Simulation summary

r2SCAN+rVV10 on r2SCAN geometries predicts that brittle cleavage parallel to the (111) crystallographic plane of cubic indium monoantimonide (InSb) (space group F$\bar{4}$3m) (cut between atomic planes 2.84 Å apart, with In outermost on one side and Sb on the other) (remark: not checked against measurements) has a rigid-block cohesive strength estimated at the separation of maximum traction in r2SCAN of 10.2 GPa.